Calculated properties

- orthorhombic InMg<sub>2</sub>AgS<sub>4</sub> (Pmn2<sub>1</sub>, No. 31), temperature: 300, bands: hse06, carriers: holes, doping: 19: derived from HSE06 and from r²SCAN's bands fitted to HSE06's (with spin-orbit coupling) calculated band-gap energy (incl. SOC) 2.87 eV